| Formula | Space group | Theory | Remark | Computed band gap [eV] |
|---|---|---|---|---|
| Sn7PbTe8 | Pmmm, #47 | hybrid DFT (HSE06) | without spin-orbit coupling | 0.21 |